## K6Co2O5 [No. 136]
r²SCAN+U results
energy above hull: 0.0 meV/atom
density: 2.81 g/cm³

## Ca3YSb2 [No. 71]
r²SCAN+rVV10 results
field gradient Vzz (Y): 2.51 ×10²¹ V/m²
field gradient's asymmetry (Y): 0.38
field gradient Vzz (Sb): 2.63 ×10²¹ V/m²
field gradient's asymmetry (Sb): 0.87
quadrupole coupling size (Sb): 34.5 MHz
highest NQR line (Sb): 9.33 MHz